First-principles data

hexagonal SrAuP in P-6m2; PBEsol; electronic DOS in a window of about ±0.2 eV centered on the Fermi energy 0.286 states/eV per atom; ⟨v_F⟩ 4.091 10⁵ m/s; Hill shear modulus 37.82 GPa; VRH Young's modulus 96.85 GPa; elastic tensor component C11 154.8 GPa; elastic tensor component C12 73.74 GPa
Ta2GaC MAX phase, -1.2% uniaxial strain along [1-100]; r²SCAN; electronic DOS in a window of about ±0.2 eV centered on the Fermi energy 0.349 states/eV per atom; strain energy 1.587 meV per atom; longitudinal stress in uniaxial tension (+) or compression (−) -3.165 GPa
tetragonal IrIn6 in P4/mmm, at 4 GPa; LDA (remark: doubtful); electronic DOS in a window of about ±0.2 eV centered on the Fermi energy 0.404 states/eV per atom
tetragonal Mo5PtAl2 in P-4m2, on the lattice of Mo5CuAl2; PBEsol; electronic DOS in a window of about ±0.2 eV centered on the Fermi energy 0.737 states/eV per atom
monoclinic ordered BaHf0.5Zr0.5P2 in P2/m; BLYP; electronic DOS in a window of about ±0.2 eV centered on the Fermi energy 0.145 states/eV per atom
rhombohedral Ga3AsSe3Te3 in R3m; r2SCAN+D3(BJ); electronic DOS in a window of about ±0.2 eV centered on the Fermi energy 0.202 states/eV per atom
monoclinic Cu5In in C2/m; r²SCAN; electronic DOS in a window of about ±0.2 eV centered on the Fermi energy 0.299 states/eV per atom
rhombohedral PdAu2Zn2 in R-3m, -1.5% biaxial strain in the (0001) plane, other dimensions held; LDA; electronic DOS in a window of about ±0.2 eV centered on the Fermi energy 0.211 states/eV per atom
orthorhombic ScTiPt2 in Pmma; rMS-RPBEl; electronic DOS in a window of about ±0.2 eV centered on the Fermi energy 0.710 states/eV per atom
Cu3Ni in I4/mmm; HSE06; electronic DOS in a window of about ±0.2 eV centered on the Fermi energy 0.295 states/eV per atom; ⟨v_F⟩ 8.537 10⁵ m/s
Si4CGe3 in Amm2, at 6 GPa; v2-sregTM; electronic DOS in a window of about ±0.2 eV centered on the Fermi energy 0.067 states/eV per atom
ZrCuIn in F-43m; HSE06; electronic DOS in a window of about ±0.2 eV centered on the Fermi energy 0.131 states/eV per atom; Hill shear modulus 60.62 GPa; VRH Young's modulus 152.8 GPa; elastic tensor component C11 194.3 GPa; elastic tensor component C12 62.26 GPa; elastic tensor component C44 57.28 GPa
Ba2LiAuAs2 in P-6m2, +1% biaxial strain in the (10-10) plane; PBEsol; electronic DOS in a window of about ±0.2 eV centered on the Fermi energy 0.024 states/eV per atom; strain energy 1.530 meV per atom; mean in-plane stress (negative in compression) 0.922 GPa
orthorhombic Mg4Al in Immm; r²SCAN; electronic DOS in a window of about ±0.2 eV centered on the Fermi energy 0.370 states/eV per atom; Hill shear modulus 27.91 GPa; VRH Young's modulus 69.56 GPa; Poisson's ratio (Voigt–Reuss–Hill average) 0.246; speed of sound (longitudinal, polycrystalline) 6.514 km/s; polycrystalline shear wave velocity 3.781 km/s
trigonal TaSnSSe3 in P3m1, +3% shear strain between [11-20] and [1-100]; rev-vdW-DF2; electronic DOS in a window of about ±0.2 eV centered on the Fermi energy 0.381 states/eV per atom; strain energy 3.073 meV per atom; shear stress 1.358 GPa
monoclinic ZrMoS4 in Pm, +1.5% biaxial strain in the (001) plane; HSE06+D3(BJ); electronic DOS in a window of about ±0.2 eV centered on the Fermi energy 0.195 states/eV per atom; strain energy 5.952 meV per atom; mean in-plane stress (negative in compression) 3.406 GPa